Computed values

When kesterite ZnAg2GeS4 is calculated with r2SCAN meta-GGA, the hole mass (in the ab plane) is 1.2 m_e and the hole mass (along c) is 0.90 m_e.

When KInTe2O6 in Pnma, No. 62 is calculated with r2SCAN meta-GGA, the quadrupole coupling size (In) is 32.2 MHz and the highest NQR line (In) is 4.99 MHz.